DFT results

Task: estimate the DFT (r2SCAN) result for Na₂SrGeI₆ [R3].
Answer: density ρ 4.057 g/cm³, average nearest-neighbor distance 3.084 Å, lattice parameter along the a axis 7.952 Å, unit-cell edge length c 21.70 Å and average nearest-neighbor distance at the 6-coordinate Ge site 3.038 Å

Task: estimate the DFT (r2SCAN) result for Ag₃ZrF₇ [Cm].
Answer: density ρ 5.692 g/cm³, average nearest-neighbor distance 2.145 Å, lattice parameter along the a axis 7.727 Å, unit-cell edge length b 7.614 Å, unit-cell edge length c 6.272 Å and β angle of the conventional unit cell 120.0 °

Q: What does hybrid DFT (HSE06) give for LaScTa2O8 [C2]?
A: The density ρ is 7.508 g/cm³, the average nearest-neighbor distance is 1.966 Å, the lattice parameter along the a axis is 6.959 Å, the unit-cell edge length b is 11.03 Å, the unit-cell edge length c is 5.015 Å and the β angle of the conventional unit cell is 129.2 °.

Q: What does r2SCAN+D3(BJ) give for HfSnS4 [P-3m1]?
A: The density ρ is 5.217 g/cm³, the average nearest-neighbor distance is 2.551 Å, the lattice parameter along the a axis is 3.639 Å, the unit-cell edge length c is 11.81 Å and the average nearest-neighbor distance at the 6-coordinate Sn site is 2.563 Å.